Simulation summary

r2SCAN+rVV10 run on C₁₂H₁₄N₂O (P1̄, no. 2) finished: electron density-of-states effective mass = 4.6 m₀, effective density of states in the conduction band at 300 K = 2.4e+20 per cm³, energy of the next conduction band above the lowest one = 0.12 eV, hole mass = 16 m₀, hole DOS effective mass = 11 m₀, effective density of states in the valence band at 300 K = 9.8e+20 per cm³